Calculated properties

Formula & Space group & Case & Method & Remark & Energy of substitution [eV] \\
\hline
Cs2ScCl5 & P4/mmm & selenium replacing chlorine (6-fold site), substitution level 1/20 & r2SCAN & - & 3.24 \\
Ca5Pb3 & P6_3/mcm & silver replacing lead, substitution level 1/12 & r2SCAN & doubtful & 0.92 \\
Fe3Ir & Fm-3m & aluminum replacing iron (next to 8 Fe), substitution level 1/24 & r2SCAN & - & -0.46 \\
FrBrCl3 & P1 & I substituting for Cl (site 5 of 6), 1 in 18 & r2SCAN & - & 0.38 \\
K2Cu2GeS4 & P2/c & silicon replacing germanium, substitution level 1/4 & PET-OMat-S+D3(BJ) (machine-learned potential) & - & -1.03 \\
pyrochlore In2Si2O7 & - & chromium replacing silicon, substitution level 1/8 & PBEsol & - & 3.06 \\
CaMgP & I4/mmm & lead replacing magnesium, substitution level 1/10 & MACE-MPA-0 (machine-learned potential) & - & 0.62 \\
Cd4GeSe6 & Cc & lithium replacing cadmium (site 2 of 4), substitution level 1/16 & HSE06 & doubtful: it includes the strain energy of another functional's geometry & 0.56 \\
Cd2ZnS3 & P6_3mc & mercury replacing zinc, substitution level 1/6 & rVV10 & doubtful: it includes the strain energy of another functional's geometry & 1.27 \\
Y3ScO6 & Cmc21 & Al substituting for Sc, 1 in 4 & HSE06 & doubtful: two programs disagree under PBEsol & 1.31 \\
ZnAs2F12 & P-1 & chlorine replacing fluorine (site 6 of 6), substitution level 1/36 & rVV10 & - & 2.01 \\
BaCaMgAu2 & I-4m2 & zinc replacing magnesium, substitution level 1/5 & PET-OMAD-S (machine-learned potential) & - & 0.18 \\
In4GaAlN6 & R3 & lead replacing indium (site 2 of 2), substitution level 1/8 & PET-OMat-S (machine-learned potential) & - & 1.73 \\
TaWReS6 & - & Cl substituting for S (next to 1 Re and 2 W) in a sheet, 1 in 30 & r2SCAN+rVV10 & - & 1.14 \\
LiNbO3-type ZnGeO3 & R3c & aluminum replacing zinc, substitution level 1/8 & MACE-MPA-0 (machine-learned potential) & - & -3.63 \\
C11b MoGe2 & - & tantalum replacing molybdenum, substitution level 1/9 & r2SCAN+rVV10 & - & 0.00 \\
tetragonal PbO & - & arsenic replacing lead, substitution level 1/16 & rev-vdW-DF2 & doubtful & 1.24 \\
Sr2ZnTe2F2 & P-4m2 & oxygen replacing fluorine (site 2 of 2), substitution level 1/8 & PBEsol & - & 2.14 \\
Na6CdGe2 & C2/m & aluminum replacing cadmium, substitution level 1/4 & PBEsol & - & 0.38 \\
V2AlC MAX phase & - & tantalum replacing vanadium, substitution level 1/16 & r2SCAN+SOC & doubtful: it includes the strain energy of another functional's geometry & 0.25 \\
Ba2AuInO4 & P4/mmm & cadmium replacing indium, substitution level 1/4 & mBEEF & doubtful: it includes the strain energy of another functional's geometry & 2.65 \\
SnF3 & Fm-3m & aluminum replacing tin (site 2 of 2), substitution level 1/8 & mBEEF & doubtful: it includes the strain energy of another functional's geometry & -2.83 \\
MgRhSb & F-43m & In substituting for Mg, 1 in 8 & HSE06 & - & 0.32 \\
La2ScRh4P3 & P-4m2 & antimony replacing phosphorus (8-fold site), substitution level 1/12 & SevenNet-0 (machine-learned potential) & - & 0.28 \\